Computed values

Calculations on a slab model of the (010) surface of ordered W0.5Mo0.5 (~9 Å thick ({110} of the parent cubic lattice), outermost Mo replaced by Ta) with PBEsol (remark: doubtful: the result may have an error that comes from the set-up or the analysis) yield a d_NN between a substituted site and the rest of the film of 2.725 angstrom.
With PBE, we obtain for a slab model of the (10-11) surface of antimony (Sb) (about 11 Å thick, with bismuth in place of the outermost antimony) (remark: doubtful: a label or description may not fit the structure that was computed) a d_NN between a substituted site and the rest of the film of 3.024 angstrom.